DFT results

DFT (r2SCAN) run on AuHgNb4W2 in Pmma finished: heat of formation = 0.0 eV atom⁻¹
DFT (r2SCAN) run on CuSCN (copper(I) thiocyanate) in P6_3mc finished: heat of formation = 0.1 eV atom⁻¹
DFT (r2SCAN) run on As8Ba4O4TaTi7 in Pmmm finished: heat of formation = -1.8 eV atom⁻¹
DFT (r2SCAN) run on Al3Fe5MnTiW2 in I-4m2 finished: heat of formation = -0.2 eV atom⁻¹
DFT (r2SCAN) run on BeAs2O6 in P42/mnm finished: heat of formation = -1.6 eV atom⁻¹
vdW-DF3-opt2 run on H3Li2NTe in P3m1 finished: heat of formation = -0.6 eV atom⁻¹
DFT (r2SCAN) run on Co2Ge2RuSc8SnZr4 in Immm finished: heat of formation = -0.5 eV atom⁻¹
r2SCAN+rVV10 run on BaGd2I4KNO in C2/m finished: heat of formation = -2.1 eV atom⁻¹
hybrid DFT (HSE06) run on Mo2O4Zn in Fd-3m finished: heat of formation = -1.6 eV atom⁻¹
r2SCAN+rVV10 run on Ni2SrZn3 in P4/nmm finished: heat of formation = -0.1 eV atom⁻¹
DFT (r2SCAN) run on Ga6La in C2/m finished: heat of formation = -0.4 eV atom⁻¹
r2SCAN+rVV10 run on Ba2Ga2Se5 in Pbca finished: heat of formation = -1.5 eV atom⁻¹
DFT (r2SCAN) run on AuCs2Si in I-42m finished: heat of formation = -0.2 eV atom⁻¹
DFT (r2SCAN) run on K3Cu2GeP3 in Cmcm finished: heat of formation = -0.4 eV atom⁻¹
hybrid DFT (HSE06) run on O3TaTl in Fd-3m finished: heat of formation = -2.3 eV atom⁻¹
DFT (r2SCAN) run on tetragonal thallium fluoride in P4/nmm finished: heat of formation = -1.9 eV atom⁻¹; vs experiment: TlF (rhomb, Pbcm): formation enthalpy = -325.5 kJ/mol, or -1.687 eV/atom (298 K)
DFT (r2SCAN) run on rock-salt YSe in Fm-3m finished: heat of formation = -2.0 eV atom⁻¹
DFT (r2SCAN) run on Mo3OsPt2 in P21/m finished: heat of formation = -0.3 eV atom⁻¹
DFT (r2SCAN) run on Al2NSc6 in Fm-3m finished: heat of formation = -0.7 eV atom⁻¹
hybrid DFT (HSE06) run on LaO6SrTaZn in P2_1 finished: heat of formation = -2.9 eV atom⁻¹
DFT (r2SCAN) run on Al2Cr2FeMgO8 in Imm2 finished: heat of formation = -2.7 eV atom⁻¹
r2SCAN+rVV10 run on Hg3O6V2 in P-1 finished: heat of formation = -1.7 eV atom⁻¹
DFT (PBEsol) run on BaLa9Al2N8 in P4mm finished: heat of formation = -1.2 eV atom⁻¹
DFT (r2SCAN) run on Co3GaGe2 in P6/mmm finished: heat of formation = -0.1 eV atom⁻¹